Ba2MgSe2Cl2 (space group I4/mmm) was studied in r²SCAN, where its average ε∞ equals 3.920, its long-wavelength refractive index n∞ averaged over polarisation directions equals 1.980 and its birefringence Δn (ne − no) equals -0.108. Within r²SCAN, Au2SbTe (space group #187) is found to have a formation energy of 0.05 eV/atom.